Simulation summary

crystal & system & method & remark & Sn contribution to the conduction band minimum [%] & CBM exchange splitting ΔEex (minority − majority) [eV] \\
\hline
GaN (P63mc) with Sn on 6.25% of the N sites (2.7×10²¹ cm⁻³) & periodic array of neutral dopants, at the undoped r2SCAN lattice, no spin-orbit coupling & DFT-r2SCAN & not checked against measurements & 0.9 & 0.020 \\
Sn-doped AlAs (F-43m, 6.8×10²⁰ cm⁻³, 3.12% of Al sites substituted) & periodically repeated neutral dopants, lattice constants fixed at the undoped r2SCAN values, no SOC & LAK on r2SCAN geometries & not checked against measurements; its carriers are neither clearly free nor bound & 5.5 & 0.011 \\